r2SCAN molecular dynamics gives a PKA on the Al sublattice of aluminum fluoride (AlF3) (176-atom α-AlF3 supercell at 0 K, 6-fold F-coordinated recoil atom, v ∥ [1 -0.14 -0.86 -0.18], 22° to the nearest bond, b = 0.5 Å for the F atom 4.1 Å ahead) (remark: not checked against measurements; from the kinematics of one head-on collision with a free atom) a minimum incident Xe ion energy to transfer the threshold displacement energy (any surviving defect) of 95.1 eV and a threshold electron energy for any lasting knock-on damage of 457 keV.
r2SCAN molecular dynamics gives a PKA on the In sublattice of ordered In0.5Ga0.5As (CuAu-type ordered zincblende, As_4 first-neighbour shell, 144 atoms, T = 0 K, direction about 3° from [-1-1-1] and 67° to the closest bond, passing 2.1 Å from the As atom 4.3 Å ahead) (remark: not checked against measurements; may be off, as a trajectory didn't conserve energy well; from the kinematics of one head-on collision with a free atom) a minimum incident Xe ion energy to transfer the threshold displacement energy (any surviving defect) of 8.73 eV and a threshold electron energy for any lasting knock-on damage of 341 keV.